- oxygen vacancy with incorporated fluorine near the interface of amorphous SiO2 on amorphous InGaZnO4, model 2, depth in a-InGaZnO4 = 0.5 Å, relative to interface 2: HSE06 (remark: one site in one model; the defect moves or rebonds away from this site; a lower structure may be missing; not checked against measurements) passivation reaction energy referenced to F2 molecules, with the Fermi level at mid-gap of amorphous InGaZnO4 (negative = exothermic) -2.74 eV, energy change on passivation from HF, evolving 1/2 H2, with the Fermi level at midgap of amorphous InGaZnO4 (exothermic < 0) 0.17 eV
- an O vacancy with added F near the interface of amorphous Al2O3 on amorphous InGaZnO4, 0.7 Å into the amorphous InGaZnO4 from interface 2: HSE06 (remark: one site in one model; a lower structure may be missing; not checked against measurements) passivation reaction energy referenced to F2 molecules, with the Fermi level at mid-gap of amorphous InGaZnO4 (negative = exothermic) -3.71 eV, energy change on passivation from HF, evolving 1/2 H2, with the Fermi level at midgap of amorphous InGaZnO4 (exothermic < 0) -0.81 eV
- O vacancy with added 2 F near the interface of SiO2 on Si(001) (model 2), depth in a-SiO2 = 0.2 Å, relative to interface 1: r²SCAN (remark: one site in one model; not checked against measurements) energy of passivation with F2 molecules as the source or sink of atoms (EF midway between the Si VBM and CBM, negative if exothermic) -8.91 eV, passivation reaction energy (negative if exothermic) from 2 HF, releasing H2 (Fermi level at mid-gap of Si) -3.28 eV